Simulation summary

rhombohedral V3FeZn2O8 in R-3m was studied in r2SCAN+U, where its E_form equals -2.18 eV/atom.
SrZnMnF6 in P312 was studied in r2SCAN+U, where its shear modulus G equals 24.4 GPa, its elastic modulus (E) equals 65.7 GPa, its Poisson's ratio (μ) equals 0.35, its theoretical density equals 4.04 g/cm3, its K equals 68.9 GPa and its universal anisotropy index A^U equals 1.3.
tetragonal Cu2Mg4Ca in P42/mnm was studied in DFT (r2SCAN), where its mean Bader effective charge Q_B of Ca equals 1.38 e, its mean Bader effective charge Q_B of Mg equals 1.17 e and its mean Bader effective charge Q_B of Cu equals -3.04 e.
hexagonal Zn3Mg2Ca in P63/mmc was studied in DFT (r2SCAN), where its abs. cross section per particle volume (small sphere in water, 400–700 nm) equals 11 μm²/μm³ and its abs. cross section per particle volume (small sphere in water, 700–1350 nm) equals 3.0 μm²/μm³.
Within DFT (r2SCAN), Sc2Se in Cmcm is found to have an abs. cross section per particle volume (small sphere in water, 400–700 nm) of 20 μm²/μm³ and an abs. cross section per particle volume (small sphere in water, 700–1350 nm) of 6.7 μm²/μm³.
Within r2SCAN+U, trigonal Mn2Ac3LiO9 in P-3m1 is found to have a Néel point of 30 K, a mean-field ordering temperature of 59 K, a paramagnetic Curie temperature θ_p of -98 K, a width of the magnon spectrum of 11 meV, a maximum magnon velocity of 5.5 km/s and a velocity of the slowest spin waves of 2.2 km/s.
Within r2SCAN+rVV10, tetragonal BiIn2Mg2 in P4/mbm is found to have a Re(ε) at 633 nm of -30 and an imaginary part of the dielectric constant at a wavelength of 633 nm of 15.
Within hybrid DFT (HSE06), rhombohedral Pu3CeK3Se8 in R-3m is found to have a calculated E_g of 0.41 eV.